DFT results

Cu(iPr-amd) adsorbed on Al-terminated θ-CuAl2(001) precovered with 2.7 CH3CH(CH2)CH3 per nm², 1.83 nm² cell, iPr-amd: N,N'-diisopropylacetamidinate
functional: rev-vdW-DF2
remark: the surface itself rearranges; the layer rearranges into a lower form than its reference; the search may have missed a lower arrangement of the layer
shortest bond from adsorbate Cu to surface Cu: 2.36 Å
shortest bond from adsorbate Cu to surface Al: 2.54 Å
shortest bond from adsorbate N to surface Al: 1.96 Å
longest C-C bond length within the adsorbate: 1.53 Å
Cu-N bond length within the adsorbate: 1.92 Å
longest C-N bond length within the adsorbate: 1.48 Å